The initial uptake of bis(ethylbenzene)molybdenum after the inhibitor trimethoxy(propyl)silane (100 Pa; a layer with a one-molecule gap in each cell wherever it stays) on W(110) (bare) against a-Si3N4 terminated by NH2 at 4.3 per nm² and NH at 4.3 per nm² (precursor at 10 Pa) was studied in transition-state theory on rev-vdW-DF2//r2SCAN+rVV10 (no better than guessing on published processes) (remark: this method missed its lab check on sticking probabilities; first steps on ideal surfaces, not a film's selectivity; one patch of a glass that a learned potential made; the slab has a lower form; this approach missed its lab check on selectivity), where its log10 of the uptake selectivity for W(110) over Si3N4 (ratio of rates) at 150 °C equals 19.3.